{"compound": "YFeO3 (yttrium orthoferrite)", "space_group": "Pm-3m", "method": "PET-OMat-S (machine-learned potential)", "bulk modulus [GPa]": 92}
{"compound": "Sb2Te2Se", "system": "sheet", "method": "r2SCAN+D4", "electron affinity [eV]": 4.0}
{"compound": "Ti4CN3", "space_group": "C2/m", "system": "biaxially strained by +1.5% in the (001) plane", "method": "GFN1-xTB (tight binding)", "volume per atom [Å3/atom]": 10}
{"compound": "Ni2H", "space_group": "R-3m", "system": "+0.5% [0001] uniaxial strain", "method": "PBE", "cell length a [Å]": 2.558, "cell parameter along the c axis [Å]": 12.63, "density ρ [g cm⁻³]": 8.243, "average nearest-neighbor distance [Å]": 1.833, "shortest H nearest-neighbour distance [Å]": 1.833, "distance from H to its farthest first-shell neighbor [Å]": 1.833}
{"compound": "GaTe (gallium(II) telluride)", "space_group": "P63/mmc", "system": "lattice fixed to that of GaSe", "method": "PBE+D3(BJ)", "average nearest-neighbor distance [Å]": 2.477, "⟨dNN⟩ (Te site, 3-fold coordination) [Å]": 2.583}
{"compound": "beta-NiMn", "method": "PBEsol", "magnetic moment [μB/atom]": 2.2}
{"compound": "SrPtAs", "space_group": "P63/mmc", "system": "-3.6% uniaxial strain along [1-100]", "method": "PET-OMat-S (machine-learned potential)", "volume per atom [Å3/atom]": 24}
{"compound": "Tl2Ni2O3F2", "space_group": "C2/m", "method": "PBE+U", "highest spin moment of any atom [μ_B]": 1.760}
{"compound": "CsKCrF6", "space_group": "P63mc", "method": "PBE+U", "cell length a [Å]": 6.134, "cell parameter along the c axis [Å]": 10.26}
{"compound": "TiSi3O8", "space_group": "P2/m", "method": "SevenNet-l3i5 (machine-learned potential)", "volume per atom [Å3/atom]": 9}
{"compound": "ordered Ta0.25Nb0.75N", "space_group": "Pm", "system": "+1% [010] uniaxial strain", "method": "PET-OMat-S (machine-learned potential)", "volume per atom [Å3/atom]": 13}
{"compound": "TaWCo6", "space_group": "P-6m2", "system": "+1.5% biaxial strain in the (0001) plane", "method": "rSCAN", "density of states within about 0.2 eV of the Fermi energy [states/eV per atom]": 0.882}